DFT results

amorphous phase of InGaZnO$_4$ (3 K/ps quench), O atom (bonded to 1 In and 2 Ga; 3.58 Å from the defect) at interstitial H (charge -1; as H on metal; nearest metals Ga at 1.7 Å, Zn at 1.9 Å, Ga at 2.4 Å, Ga at 2.6 Å and Ga at 3.2 Å) by r²SCAN (remark: not checked against measurements; a learned potential made the glass; usually not the lowest form at this charge; without the cell's charged background, about 0.2 eV higher per unit of positive charge; with the core hole its sign may differ) => initial-state O 1s binding energy relative to the average for oxygen in the defect-free film 0.21 eV, initial-state O 1s core-level shift (CLS) from the same atom's binding energy in the pristine structure -0.16 eV